DFT results

| Compound | Symmetry | Case | Theory | Near-Fermi-level density of states (DOS, window half-width ≈ 0.2 eV) [states/eV per atom] |
|---|---|---|---|---|
| Au2AgInSn4 | P2/m | on the lattice of Au2CuInSn4 | PBEsol | 0.411 |
| NbMo3C2N2 | No. 25 | - | PBE | 0.217 |